Within LDA, ordered Cd0.5Hg0.25Zn0.25Te (P3m1, No. 156) (remark: without LO-TO splitting) is found to have a highest Γ-point phonon frequency of 187 1/cm.

Within rev-vdW-DF2, Sc2HfTe4 (Cmmm) (remark: without LO-TO splitting) is found to have a highest Γ-point phonon frequency of 228 1/cm.

Within rev-vdW-DF2, TiRu2Ge (Fm-3m) (remark: without LO-TO splitting) is found to have a highest Γ-point phonon frequency of 242 1/cm.

Within PET-OMat-S+D3(BJ) (machine-learned potential), As1 Os1 Sb1 (Pmn21, No. 31) (remark: without LO-TO splitting) is found to have a highest Γ-point phonon frequency of 295 1/cm.

Within PBEsol, Li1 Os1 Pb1 V1 (F-43m, No. 216) (remark: without LO-TO splitting) is found to have a highest Γ-point phonon frequency of 395 1/cm.

Within PET-MAD-S 1.6+D3(BJ) (machine-learned potential), BiSbTe5 (Cm) (-2% uniaxial strain along [010]) (remark: without LO-TO splitting) is found to have a highest Γ-point phonon frequency of 184 1/cm.

Within HSE06, Bi1 Br6 K1 Mg1 (P312, No. 149) (remark: without LO-TO splitting) is found to have a highest Γ-point phonon frequency of 231 1/cm.

Within r2SCAN, Cu1 Nb2 Sn1 (P4/mmm, No. 123) (remark: without LO-TO splitting) is found to have a highest Γ-point phonon frequency of 254 1/cm.

NaMgBN2 (I-4m2) was studied in SevenNet-l3i5 (machine-learned potential) (remark: without LO-TO splitting), where its highest Γ-point phonon frequency equals 1671 1/cm.

TaC (P-62m) (on the lattice of TaN) was studied in PBEsol (remark: without LO-TO splitting), where its highest Γ-point phonon frequency equals 879 1/cm.

Al2 Mn1 V1 (F-43m, No. 216) (-2% [110] uniaxial strain) was studied in PBEsol (remark: without LO-TO splitting), where its highest Γ-point phonon frequency equals 429 1/cm.

Al2 As3 B1 (P3m1, No. 156) was studied in r2SCAN (remark: without LO-TO splitting), where its highest Γ-point phonon frequency equals 635 1/cm.